Within transition-state theory on r2SCAN+rVV10 (no better than guessing on published processes), the initial uptake of MoCl5 after the inhibitor (dimethylamino)trimethylsilane (100 Pa; a layer with a one-molecule gap in each cell wherever it stays) on bare Mo(110) versus amorphous SiO2 with 4.1 F per nm² (precursor at 10 Pa) (remark: this method missed its lab check on sticking probabilities; first steps on ideal surfaces, not a film's selectivity; one patch of a glass that a learned potential made; the limits are for a further step that takes 1 s or no time; the slab has a lower form; this approach missed its lab check on selectivity; uptake on Mo(110) may be too high; uptake on fluorinated SiO2 is rough) is found to have a lower limit of log10 of the uptake rate on Mo(110) over that on fluorinated SiO2 (250 °C) of 10.7, a lower limit of log10 of the uptake rate on Mo(110) over that on fluorinated SiO2 (400 °C) of 9.4, a lower limit of log10 of the uptake rate on Mo(110) over that on fluorinated SiO2 (550 °C) of 8.6, a upper limit of log10 of the uptake rate on Mo(110) over that on fluorinated SiO2 (250 °C) of 13.8, a upper limit of log10 of the uptake rate on Mo(110) over that on fluorinated SiO2 (400 °C) of 14.8 and a upper limit of log10 of the uptake rate on Mo(110) over that on fluorinated SiO2 (550 °C) of 15.4.